Simulation summary

* oxidation of the Si–Ge bond in Si(GeH3)2(OH)-GeH3 (a cluster model of SiGe) by aqueous H2O2 in the presence of HF, 3 extra waters included explicitly, relative to the preassociated etchant at 1 M, multistep oxidation path: LC-ωPBE-D3(BJ)/SMD//B3LYP-D4 (remark: this method missed its lab check; a structure keeps a stray imaginary mode) ΔG_TS2 relative to the separated reactants, concerted Ge-O formation, Si-Ge and O-O scission and 4 H transfers, 25 °C 110.5 kJ mol⁻¹
* RuTi (space group Pm-3m, cubic), V_Ti–F complex: DFT-r2SCAN (remark: not checked against measurements) base-10 logarithm of the number of vacancies per host atom needed to bind half of the fluorine atoms at 100 °C -31.3, base-10 logarithm of the number of vacancies per host atom needed to bind half of the fluorine atoms at 400 °C -17.7, base-10 logarithm of the number of vacancies per host atom needed to bind half of the fluorine atoms at 800 °C -11.4
* Pt2Al3 (space group P-3m1, trigonal), N substituting for Pt in an off-center position: DFT-PBEsol (remark: not checked against measurements; a lower pair with a displaced host atom isn't counted) ΔEf relative to the most stable N site (Pt-rich limit set by E_f = 0 for a native defect) 0.55 eV
* thermal ALD of CuAl2 on Al/Cu-terminated θ-CuAl2(101) from [CuI]3, then Al(CH3)3, doses: 10 Pa for 2 s then 100 Pa for 10 s, with 5 s purges: a mean-field microkinetic model on RPBE//rev-vdW-DF2 (worse than guessing on published processes) (remark: this model missed its lab check; growth may be false or begin too cold, as the functionals may put it too far downhill; growth from the precursor alone may be false; saturation is unsure, as dense layers rebuild the surface; self-limited growth, off the film's composition) net areal density of Al atoms added per cycle at 100 °C 0.00 atoms/nm², net areal density of Cu atoms added per cycle at 100 °C 4.2 atoms/nm², net areal density of Al atoms added per cycle at 200 °C 0.00 atoms/nm², net areal density of Cu atoms added per cycle at 200 °C 4.2 atoms/nm²
* V_O in a-Ga-Zn-O (Ga:Zn = 1:1), simulation cell of 162 atoms, sample ID 4: DD-PBE0 + transition-state theory with r²SCAN prefactors (remark: a learned potential made the glass; not checked against measurements; corrected for the glass's own relaxation) common logarithm of the defect's effective diffusion coefficient in cm² s⁻¹, 100 °C, EF = EC, trapping at charge 0 included -42.8, common logarithm of the defect's effective diffusion coefficient in cm² s⁻¹, 200 °C, EF = EC, trapping at charge 0 included -33.6, common logarithm of the defect's effective diffusion coefficient in cm² s⁻¹, 300 °C, EF = EC, trapping at charge 0 included -27.6, common logarithm of the defect's effective diffusion coefficient in cm² s⁻¹, 400 °C, EF = EC, trapping at charge 0 included -23.3
* In dangling bond (back-bonded to two P and one O) near the Al2O3/In-terminated InP(001) interface, 0.5 Å into the InP from interface 1, the upper cation-terminated (001) face of InP against Al2O3, total charge 0, reaction: In• + HCl → In-Cl + H: LC-ωPBE (remark: one path at one site in one model; not checked against measurements) ΔE_rxn (separated reactants → separated products) 0.45 eV
* Mn substituting for Co at the Σ3 (112)[1-10] symmetric tilt grain boundary in fluorite CoSi2, 0.96 solute atoms per nm²: PBEsol + Landauer transport (remark: the same calculation in r2SCAN missed its lab check on pure metals' clean boundaries; what a magnetic solute adds depends strongly on the functional; may not be converged) solute-induced increase in specific grain boundary resistance 0.16 fΩ m², specific resistance 1.77 fΩ m², 1 − T̄ (T̄ = mean electron transmission probability) 59.1 %, Landauer–Büttiker conductance per unit area 0.3345 ×10¹⁵ S/m²
* amorphous oxide with a metal composition of In:Ga:Zn = 2:1:3, In atom (neighbours O at 2.05, 2.05, 2.15, 2.24 and 2.28 Å; nearest metal Zn at 3.06 Å), defect-free, melt-quenched sample 4: LAK ΔSCF on r²SCAN geometries (remark: not checked against measurements; a learned potential made the glass) ΔBE(In 3d) relative to the In mean in the defect-free film 0.12 eV
* SiClCH2CHCH2 adsorbed on Ni/Si-terminated NiSi(010) (axes b < a < c): rev-vdW-DF2 (remark: this method missed its lab check) formation energy (gas-phase reference states: CH4, SiH4, HCl, H2) -0.23 eV
* •As(Ga2As) dangling bond near the Al2O3/GaAs(001) interface with As termination, 1.2 Å into the GaAs from interface 1, the upper As-terminated (001) face of GaAs against Al2O3, total charge 0, reaction: As• + HF → As-F + H: HISS (remark: one path at one site in one model; the dangling bond's spin starts on another atom; the released atom ends up bonded, not free; an end point may not be fully relaxed; the path dips below its start; the path dips below its end; not checked against measurements) reaction energy ΔEr (EFS − EIS) 1.10 eV
* wurtzite zinc monoxide, Pd(Zn) defect, charge state +1, 3 unpaired electrons, free-carrier scattering neglected, defect concentration 1 × 10²⁰ cm⁻³: r²SCAN + T-matrix and Boltzmann transport (remark: this method missed its lab check on dopants that give free carriers; the defect's scattering is probably a little low; leaves out scattering by the defect's spin or reorientation) lattice thermal conductivity perpendicular to the c axis at 300 K 31.0 W/(m K), κph(300 K) along c 34.2 W/(m K)
* dissociation of adsorbed SiHCl into adsorbed SiH and Cl on Rh(100): harmonic transition-state theory on optB88-vdW//rev-vdW-DF2 (remark: the same calculation in rev-vdW-DF2 missed its lab check on barriers; the saddle is mainly another motion than the bond's breaking) log10 k_fwd (s⁻¹) at 200 °C 11.9, log10 k_fwd (s⁻¹) at 300 °C 12.0, log10 k_fwd (s⁻¹) at 400 °C 12.0, 300 °C reverse rate constant per site at unit coverages, log10(k/s⁻¹) 2.0
* (111) face of bare silver, ordered monolayer of the alcohol C10H5F17O (R-OH → RO* + ½ H2, R = 1H,1H,2H,2H-perfluorodecyl), areal density 3.47 nm⁻², 1-molecule supercell: BEEF-vdW on rev-vdW-DF2 geometries (remark: not checked against measurements) SAM formation energy per molecule vs the unfunctionalized surface and gas-phase precursor (negative if exothermic) -0.34 eV, work function of the surface without the monolayer 4.68 eV
* Te-doped BP (F-43m, 6.7×10²⁰ cm⁻³, 1.56% of P sites substituted), periodic dopants in charge state q = 0, undoped lattice parameters from r2SCAN: DFT-r2SCAN (remark: the same calculation in HSE06 missed its lab check) SOC-induced change in the optical effective mass (undoped host, rigid-band approximation, same electron concentration) 0.0 %
* amorphous ternary oxide containing indium and gallium in a mole ratio of 1 to 2, O atom (neighbours Ga at 1.85 Å (which has 4 O), Ga at 1.93 Å (5 O), Ga at 1.93 Å (5 O); 3.09 Å from the defect) at an O vacancy (charge 0; the missing O was bonded to 3 Ga; nearest metals Ga at 1.6 Å, Ga at 1.7 Å, Ga at 2.3 Å, Ga at 2.9 Å and Ga at 3.1 Å), 1 eV broadening applied, energy calibrant: measured ZnO peak: r²SCAN with a full core hole (remark: not checked against measurements; a learned potential made the glass) O K-edge absorption cross section at the 1st of 3 peaks 1.01 Mb, peak absorption cross section at the oxygen K edge (2nd peak out of 3) 0.63 Mb, σ_peak (O K-edge XAS, peak 3 of 3) 0.51 Mb
* α-cristobalite SiO2(101) surface with a single-silanol density of 4.9 nm⁻², reaction O-AlMe(OiPr)* + OH → O-Al(OH)(OiPr)* + Me (ligand's substitution by a radical; following O-H* + AlMe2(OiPr) → O-AlMe(OiPr)* + CH4; the grafted Al is bonded to one O and one OH of the surface), in-plane supercell area 1.63 nm²: r²SCAN+rVV10 (remark: not checked against measurements) E(separated products) − E(separated reactants) -2.08 eV, energy change from separated reactants to products still adsorbed on the surface -2.41 eV, desorption energy E_des (gaseous product) 0.32 eV
* W(110) with a (2×1) half-layer of O in threefold hollows, band of the symmetric N-C stretch of CH3 bonded to N (one mode per cell) at the reacting site after the step SiMe3(NMe2) → SiMe3* + NMe2*, 1.1 nm² per periodic cell: DFT-PBEsol (remark: such values missed their lab check in r2SCAN+rVV10; the product may have lower forms) ν̃_harm 917 1/cm
* hydroxylated monoclinic ZrO2(001) slab carrying 7.5 bridging OH groups per square nanometer, band of the O-H stretch of OH bonded to two Zr (one mode per cell) at the reacting site after the step O-H* + HfCl4 → O-HfCl3* + HCl, 1.1 nm² per periodic cell: DFT-PBEsol (remark: such values missed their lab check in r2SCAN+rVV10; the product may have lower forms) ν̃_harm 3715 1/cm
* gas-phase silylation reaction HfI4 + SiH2Cl2 → Hf(SiHCl2)I3 + HI: ωB97X-D3(BJ) (remark: an atom bridges the metal and another atom in the product) length of the newly formed Hf–Si bond in the first product 2.64 angstrom, Hf-Si Mayer BO (bond formed, product 1) 0.80, Hirshfeld charge of Hf in the first product 0.35 e
* a-InGaZnO4 obtained at a quenching rate of 3 K ps⁻¹, O atom (neighbours Zn at 1.89 Å (which has 4 O), Zn at 1.95 Å (5 O), Zn at 2.05 Å (3 O), In at 2.11 Å (4 O); 2.52 Å from the defect) at an O vacancy holding one H (charge +1; as H on metal; the missing O was bonded to 2 In and 2 Zn; nearest metals Zn at 1.9 Å, In at 2.0 Å, Zn at 2.3 Å, In at 2.4 Å and Ga at 3.4 Å): r²SCAN ΔSCF (remark: not checked against measurements; a learned potential made the glass; without the cell's charged background, about 0.2 eV higher per unit of positive charge) ΔBE(O 1s) relative to the O mean in the defect-free film 0.16 eV
* baddeleyite-type hafnium(IV) oxide, Sn(Hf)-Ti(Hf), charge -1, spin 1/2, about C1 symmetry, nucleus: O with 1 Hf at 2.01 Å, 1 Ti at 2.04 Å and 1 Sn at 2.08 Å, 2.04 Å from the atom with the most spin: DFT-HSE06 ¹⁷O isotropic hyperfine coupling constant 4.70 MHz, A_dip(¹⁷O) (A∥ = A_iso + 2A_dip) -1.60 MHz, ¹⁷O quadrupole coupling constant 1.94 MHz, EFG asymmetry parameter η 0.88, Voronoi atomic spin population ρ 0.012 electrons, s contribution to the site's PAW-sphere spin magnetisation -0.001 electrons
* an extra Ca atom in amorphous La2O3, charge +2, mean over cells: HSE06 on r²SCAN geometries (remark: not checked against measurements; a learned potential made the glass; a lower path may be missing) Em for migration 10 Å away from the lowest-energy site 4.44 eV
* bare TiN(100), Cl atom (in Cl3Si; bonded to Si, and to Ti of the surface; one of 4 alike) of the adsorbed product of the step Si2Cl6 → SiCl3* + SiCl3* (SiCl3 = trichlorosilyl), coverage 0.86 per nm²: r²SCAN ΔSCF on r²SCAN+rVV10 geometries (remark: its lab check passed, but had no case like this; the product may have lower forms) Cl 2p3/2 core-level binding energy relative to EF (calibrated against one experimental peak) 199.93 eV
* C on Si's site near the interface of SiO2 on the polar faces of 4H-SiC, 1.3 Å into the amorphous SiO2 from interface 2, the C face, (000-1), of 4H-SiC against SiO2, at a site bonded to 4 O: DFT-HSE06 (remark: one site in one model) net spin polarization N↑ − N↓ in charge state 0 0.00 Bohr magnetons, nearest-neighbor distance of the C atom, to O, charge state 0 1.369 angstrom, IAO partial charge on C (charge state 0) 0.77 e
* HfO2/nitrided SiO2 bilayer on a (001)-oriented silicon substrate, Hf atom (bonded to 5 O at 1.94 to 2.29 Å and 1 N at 2.19 Å; 1.7 Å into the amorphous HfO2 from the SiO2/HfO2 interface nearest the channel's upper face) in a stack: r²SCAN ΔSCF on HSE06 geometries (remark: atoms' shifts narrowly missed their lab check; one small model of the interface; a final state kept from drawing electrons into an empty level; the frozen core made Hf's shifts 21% too large in test molecules) Hf 4f chemical shift from the average binding energy in the bulk-like region of the amorphous HfO2 -0.08 eV
* rhombohedral diantimony tritelluride (space group R-3m, rhombohedral), K(Sb) defect: DD-RSH-CAM (remark: a further charge may be stable; this method missed its lab check) highest stable charge state 0.00 e, lowest stable charge state q -2 e
* Ho-doped polar orthorhombic ZrO2 (Pca2₁) with Ho on 6.25% of cation sites and charge-compensating vacancies on 1.56% of O sites, cell relaxed to zero stress, single Zr30Ho2O63 SQS, all units switched together through Pbcm, oxygen penetrating the cation planes: HSE06 on r²SCAN+rVV10 geometries (remark: 4f levels left out) theoretical electronic band gap (at the transition state) 4.6 eV
* SiO2/Si(110), O atom (bonded to 2 Si at 1.60 to 1.68 Å with an angle of 124°; 3.2 Å from the defect's centre; 4.3 Å into the amorphous SiO2 from the interface) at a Si dangling bond (backed by two O and one Si) with added O (charge -1; 1.8 Å into the amorphous SiO2 from the interface) in a stack: PBEsol ΔSCF on HSE06 geometries (remark: atoms' shifts narrowly missed their lab check; one small model of the interface) ΔBE (O 1s, same atom, with defect minus without) -1.42 eV, initial-state part of the defect-induced O 1s BE shift (same atom, with vs. without the defect) -1.32 eV, ΔEB^final(O 1s), screening term only, vs. the same atom without the defect -0.10 eV
* silicon carbodiimide nitride (space group Aea2, orthorhombic), Cr(Si) defect: G0W0 from r²SCAN + r²SCAN relaxation energies (remark: less sure for a partly filled d or f shell; a charge may not be stable; the carriers may be the host's own; the host's gap may be too narrow; a doubtful quasiparticle; not converged with the cell's size; not checked against measurements) transition level ε(2+/+) measured from the VBM 0.49 eV
* amorphous ternary oxide containing indium and gallium in a mole ratio of 1 to 1, Ga atom (bonded to 4 O; 2.45 Å from the defect) at interstitial H (charge +1; as a hydroxyl; nearest metals In at 2.4 Å, Ga at 2.4 Å, Ga at 2.5 Å, In at 2.6 Å and In at 3.8 Å): HSE06 on r²SCAN geometries (remark: such values missed their lab check; a learned potential made the glass) ⁷¹Ga quadrupolar coupling constant C_Q 19.2 MHz
* ZB GaN containing 8.33% zinc and 8.33% tin (cation basis), σ = 0, single SQS configuration, Ga40Zn4Sn4N48: r²SCAN+rVV10 effective coordination of N atoms 4.0, average first-shell bond length of N 1.961 angstrom
* platinum dialuminide (space group Fm-3m, cubic), vacancy-mediated lanthanum diffusion, at an Al lattice site with a paired Al vacancy, rich limits bounded by the pure elements or by spontaneously forming vacancies, no competing compounds included: optB86b-vdW on r²SCAN geometries (remark: the same calculation in r2SCAN missed its lab check; may not be converged with the cell's size; diffusion in real samples may be far faster) diffusion activation energy at the equilibrium vacancy concentration under Pt-rich conditions 1.09 eV, diffusion activation energy at the equilibrium vacancy concentration under Al-rich conditions 2.41 eV